* amorphous In-Ga-O with In:Ga = 1:2, O atom (bonded to 3 Ga at 1.87 to 1.97 Å), quenched sample no. 8, free of defects: HSE06 on r²SCAN geometries (remark: such values missed their lab check; a learned potential made the glass) ¹⁷O C_Q 6.72 MHz
* amorphous In-Ga-Zn oxide (In:Ga:Zn = 5:1:3), O atom (bonded to 1 In and 3 Zn; to 2 In and 2 Zn without the defect; 3.30 Å from the defect) at an O vacancy with one H 2.5 Å away (charge -1; as H on metal; the missing O was bonded to 2 In, 1 Ga and 1 Zn; the metals nearest to the vacant site are In at 1.8 Å, In at 1.9 Å, In at 2.7 Å, In at 3.3 Å and Ga at 3.6 Å): LAK on r²SCAN geometries (remark: such values missed their lab check; a learned potential made the glass; it may ionize in a larger cell; metals trap two of the electrons, and in HSE06 such forms are almost never as stable as charge +1) ¹⁷O C_Q -2.13 MHz
* amorphous Ga-Zn-O with Ga:Zn = 1:1, O atom (of a hydroxyl; neighbours Ga at 1.83 Å (which has 4 O), Zn at 1.95 Å (4 O); H at 0.996 Å; 1.0 Å from the defect) at interstitial H (charge -1; as a hydroxyl; nearest metals Ga at 2.4 Å, Zn at 2.5 Å, Zn at 2.5 Å, Ga at 2.8 Å and Ga at 3.0 Å): HSE06 on r²SCAN geometries (remark: such values missed their lab check; a learned potential made the glass; metals trap two of the electrons) ¹⁷O C_Q 6.58 MHz, asymmetry ηQ of the quadrupole coupling tensor 0.46
* amorphous multicomponent oxide with In, Ga and Zn cations in a mole ratio of 1:2:1, O atom (bonded to 1 In and 2 Ga; 3.86 Å from the defect) at interstitial H (charge -1; as H on metal; nearest metals In at 1.7 Å, Ga at 2.5 Å, Ga at 3.1 Å, Ga at 3.1 Å and In at 3.2 Å): LAK on r²SCAN geometries (remark: such values missed their lab check; a learned potential made the glass; usually not the lowest form at this charge) ¹⁷O C_Q 5.44 MHz
* amorphous Ga-Zn oxide (Ga:Zn = 1:2), O atom (neighbours Ga at 1.83 Å (which has 4 O), Ga at 1.89 Å (3 O), Zn at 1.98 Å (4 O); 2.81 Å from the defect) at interstitial H (charge -1; as H on metal; nearest metals Ga at 1.6 Å, Zn at 2.9 Å, Zn at 3.1 Å, Ga at 3.2 Å and Zn at 3.4 Å): HSE06 on r²SCAN geometries (remark: such values missed their lab check; a learned potential made the glass; usually not the lowest form at this charge) ¹⁷O C_Q 6.10 MHz, asymmetry ηQ of the quadrupole coupling tensor 0.53
* amorphous multicomponent oxide with In, Ga and Zn cations in a mole ratio of 2:1:3, O atom (bonded to 3 In and 1 Zn; 2.61 Å from the defect) at an O vacancy holding two H (charge 0; as two H on metals; the missing O was bonded to 4 In; nearest metals In at 2.2 Å, In at 2.3 Å, In at 2.4 Å, In at 2.8 Å and Zn at 3.0 Å): r2SCAN (remark: such values missed their lab check; a learned potential made the glass; the sign means little, as η is near 1) ¹⁷O C_Q -2.08 MHz, asymmetry ηQ of the quadrupole coupling tensor 0.98
* amorphous multicomponent oxide with In, Ga and Zn cations in a mole ratio of 1:3:2, O atom (bonded to 2 Ga and 2 Zn; 2.59 Å from the defect) at interstitial H (charge +1; as a hydroxyl; nearest metals Ga at 2.3 Å, Zn at 2.4 Å, Zn at 2.5 Å, Zn at 2.7 Å and Ga at 2.9 Å): HSE06 on r²SCAN geometries (remark: such values missed their lab check; a learned potential made the glass; includes a lasting rearrangement of the glass) ¹⁷O C_Q 1.81 MHz
* amorphous In-Ga-O with In:Ga = 1:5, O atom (bonded to 3 Ga at 1.85 to 1.92 Å), quenched sample no. 7, free of defects: r2SCAN (remark: such values missed their lab check; a learned potential made the glass) ¹⁷O C_Q 6.76 MHz, asymmetry ηQ of the quadrupole coupling tensor 0.17
* amorphous In-Zn-O with In:Zn = 2:1, O atom (bonded to 3 In and 1 Zn at 1.92 to 2.26 Å), quenched sample no. 5, free of defects: HSE06 on r²SCAN geometries (remark: such values missed their lab check; a learned potential made the glass) ¹⁷O C_Q -1.81 MHz
* amorphous In-Ga oxide (In:Ga = 2:1), O atom (bonded to 3 In and 1 Ga; 2.78 Å from the defect) at an O vacancy (charge +2; the missing O was bonded to 2 In and 1 Ga; nearest metals Ga at 2.0 Å, In at 2.3 Å, In at 2.6 Å, Ga at 2.9 Å and Ga at 3.7 Å): LAK on r²SCAN geometries (remark: such values missed their lab check; a learned potential made the glass) ¹⁷O C_Q -3.77 MHz
* amorphous In-Zn oxide (In:Zn = 1:2), O atom (bonded to 1 In and 2 Zn; 3.94 Å from the defect) at an O vacancy (charge 0; the missing O was bonded to 2 In and 2 Zn; nearest metals Zn at 1.7 Å, In at 2.1 Å, In at 2.1 Å, Zn at 2.7 Å and Zn at 3.3 Å): HSE06 on r²SCAN geometries (remark: such values missed their lab check; a learned potential made the glass; it may ionize in a larger cell) ¹⁷O C_Q 4.80 MHz
* amorphous Ga-Zn oxide (Ga:Zn = 2:1), O atom (bonded to 2 Ga at 1.83 to 1.86 Å), defect-free, quenched sample 6: r2SCAN (remark: such values missed their lab check; a learned potential made the glass) ¹⁷O C_Q -3.78 MHz, asymmetry ηQ of the quadrupole coupling tensor 0.86
* amorphous Ga-Zn-O with Ga:Zn = 5:1, O atom (bonded to 2 Ga and 1 Zn; 3.00 Å from the defect) at an O vacancy holding one H (charge -1; as H on metal; the missing O was bonded to 3 Ga; nearest metals Ga at 1.8 Å, Ga at 1.8 Å, Ga at 1.9 Å, Zn at 3.6 Å and Ga at 3.6 Å): r2SCAN (remark: such values missed their lab check; a learned potential made the glass; metals trap two of the electrons) ¹⁷O C_Q 5.75 MHz, asymmetry ηQ of the quadrupole coupling tensor 0.53
* amorphous multicomponent oxide with In, Ga and Zn cations in a mole ratio of 2:3:1, O atom (bonded to 1 In and 2 Ga; 3.38 Å from the defect) at interstitial H (charge +1; as a hydroxyl; nearest metals Ga at 2.3 Å, Ga at 2.6 Å, In at 2.6 Å, In at 3.0 Å and Ga at 3.0 Å): r2SCAN (remark: such values missed their lab check; a learned potential made the glass) ¹⁷O C_Q 5.49 MHz, asymmetry ηQ of the quadrupole coupling tensor 0.38
* amorphous multicomponent oxide with In, Ga and Zn cations in a mole ratio of 3:2:1, O atom (bonded to 4 In; 2.51 Å from the defect) at interstitial H (charge -1; as H on metal; nearest metals In at 1.9 Å, In at 2.2 Å, In at 2.7 Å, In at 2.8 Å and Ga at 2.9 Å): r2SCAN (remark: such values missed their lab check; a learned potential made the glass; usually not the lowest form at this charge) ¹⁷O C_Q 2.61 MHz, asymmetry ηQ of the quadrupole coupling tensor 0.66
* amorphous multicomponent oxide with In, Ga and Zn cations in a mole ratio of 1:4:1, O atom (bonded to 2 Ga; 2.91 Å from the defect) at an O vacancy (charge 0; the missing O was bonded to 2 Ga and 1 Zn; nearest metals Ga at 1.5 Å, Ga at 1.6 Å, Zn at 2.7 Å, Ga at 3.0 Å and Ga at 3.5 Å): HSE06 on r²SCAN geometries (remark: such values missed their lab check; a learned potential made the glass) ¹⁷O C_Q -5.19 MHz
* InGaZnO4 in the amorphous state, O atom (bonded to 1 In, 1 Ga and 1 Zn; 2.53 Å from the defect) at an O vacancy holding one H (charge -1; as H on metal; the missing O was bonded to 1 In, 1 Ga and 1 Zn; nearest metals Ga at 1.7 Å, Zn at 1.7 Å, In at 2.4 Å, Ga at 2.6 Å and In at 2.9 Å): r2SCAN (remark: such values missed their lab check; a learned potential made the glass; it may ionize in a larger cell; metals trap two of the electrons, and in HSE06 such forms are almost never as stable as charge +1) ¹⁷O C_Q 4.71 MHz, asymmetry ηQ of the quadrupole coupling tensor 0.69
* amorphous In-Zn-O with In:Zn = 1:1, O atom (bonded to 3 In and 1 Zn; 3.89 Å from the defect) at an O vacancy holding one H (charge +1; as H on metal; the missing O was bonded to 1 In and 3 Zn; nearest metals Zn at 2.0 Å, In at 2.2 Å, Zn at 2.3 Å, In at 3.0 Å and Zn at 3.1 Å): HSE06 on r²SCAN geometries (remark: such values missed their lab check; a learned potential made the glass; includes a lasting rearrangement of the glass) ¹⁷O C_Q -3.10 MHz
* amorphous multicomponent oxide with In, Ga and Zn cations in a mole ratio of 1:1:2, O atom (neighbours Zn at 1.88 Å (which has 3 O), Zn at 1.99 Å (4 O), In at 2.25 Å (6 O), In at 2.53 Å (5 O); 2.4 Å from the defect) at an O vacancy (charge +2; the missing O was bonded to 1 Ga and 3 Zn; nearest metals Zn at 2.1 Å, Zn at 2.3 Å, Ga at 2.9 Å, Zn at 2.9 Å and Zn at 3.4 Å): LAK on r²SCAN geometries (remark: such values missed their lab check; a learned potential made the glass) ¹⁷O C_Q 2.60 MHz, asymmetry ηQ of the quadrupole coupling tensor 0.52
* amorphous multicomponent oxide with In, Ga and Zn cations in a mole ratio of 1:3:6, O atom (bonded to 1 In, 1 Ga and 2 Zn at 1.96 to 2.13 Å), quenched sample no. 5, free of defects: HSE06 on r²SCAN geometries (remark: such values missed their lab check; a learned potential made the glass) ¹⁷O C_Q 2.29 MHz
* amorphous In-Ga-Zn oxide (In:Ga:Zn = 4:1:1), O atom (bonded to 2 In and 1 Zn; 3.60 Å from the defect) at interstitial H (charge -1; as H on metal; nearest metals Zn at 1.6 Å, In at 1.9 Å, Ga at 2.8 Å, In at 2.9 Å and Ga at 3.0 Å): HSE06 on r²SCAN geometries (remark: such values missed their lab check; a learned potential made the glass; usually not the lowest form at this charge; includes a lasting rearrangement of the glass) ¹⁷O C_Q 5.90 MHz
* Ga2O3 in the amorphous state, O atom (bonded to 3 Ga; 3.02 Å from the defect) at an O vacancy holding one H (charge +1; as H on metal; the missing O was bonded to 3 Ga; nearest metals Ga at 1.9 Å, Ga at 2.0 Å, Ga at 2.4 Å, Ga at 2.8 Å and Ga at 3.6 Å): HSE06 on r²SCAN geometries (remark: such values missed their lab check; a learned potential made the glass) ¹⁷O C_Q 5.06 MHz
* amorphous In-Zn-O with In:Zn = 1:5, O atom (bonded to 4 Zn; 3.03 Å from the defect) at an O vacancy (charge +2; the missing O was bonded to 1 In and 3 Zn; nearest metals Zn at 2.2 Å, In at 2.3 Å, Zn at 2.3 Å, Zn at 2.5 Å and Zn at 3.3 Å): r2SCAN (remark: such values missed their lab check; a learned potential made the glass; the sign means little, as η is near 1) ¹⁷O C_Q 1.84 MHz, asymmetry ηQ of the quadrupole coupling tensor 0.90
* amorphous Ga-Zn-O with Ga:Zn = 1:5, O atom (bonded to 4 Zn; 3.72 Å from the defect) at an O vacancy holding one H (charge -1; as H on metal; the missing O was bonded to 1 Ga and 3 Zn; nearest metals Ga at 1.7 Å, Zn at 1.8 Å, Zn at 2.3 Å, Zn at 2.6 Å and Zn at 3.1 Å): LAK on r²SCAN geometries (remark: such values missed their lab check; a learned potential made the glass; it may ionize in a larger cell; metals trap two of the electrons, and in HSE06 such forms are almost never as stable as charge +1) ¹⁷O C_Q 3.39 MHz